Simulation summary

Task: estimate the r2SCAN result for Ir₂RuCsO₆ (Cmcm, no. 63).
Answer: density 6.85 g/cm^3, energy above the convex hull of competing phases 105 meV/atom, cohesive energy 4.86 eV per atom and total density of states (TDOS) at EF 0.39 per eV per atom

Task: estimate the r2SCAN+rVV10 result for ilmenite-type LiTaO3 (R-3).
Answer: density 7.12 g/cm^3, energy above the convex hull of competing phases 58 meV/atom and cohesive energy 6.63 eV per atom
In experiments on LiTaO3 (trigonal, R3c), the density is 7.45 g/cm³ (single crystal, 298 K).

Task: estimate the PBEsol result for RaBa₂₃Bi₁₅O₆₄N (R3m, no. 160).
Answer: density 6.76 g/cm^3 and energy above the convex hull of competing phases 132 meV/atom

Task: estimate the r2SCAN+rVV10 result for SnHgLi₂Se₄ (Pmn2₁, no. 31).
Answer: density 5.20 g/cm^3, energy above the convex hull of competing phases -12 meV/atom and cohesive energy 3.07 eV per atom
When it is measured, the density is 5.219 g/cm³ (single crystal, calculated from X-ray cell).

Task: estimate the r2SCAN result for NaCo3Ge4 (R-3m).
Answer: density 6.31 g/cm^3, energy above the convex hull of competing phases 102 meV/atom, cohesive energy 3.88 eV per atom and total density of states (TDOS) at EF 0.52 per eV per atom

Task: estimate the r2SCAN result for FeB2 (P21/m).
Answer: density 6.07 g/cm^3, cohesive energy 5.80 eV per atom and total density of states (TDOS) at EF 0.087 per eV per atom

Task: estimate the r2SCAN result for Ba2SmGaS5 (Ima2).
Answer: density 4.79 g/cm^3 and energy above the convex hull of competing phases 40 meV/atom

Q: What does r2SCAN give for Bi₄Mo₁₂W₃₀Rb (Fmmm, no. 69)?
A: The density is 14.88 g/cm^3, the energy above the convex hull of competing phases is 96 meV/atom, the cohesive energy is 6.66 eV per atom and the total density of states (TDOS) at EF is 0.44 per eV per atom.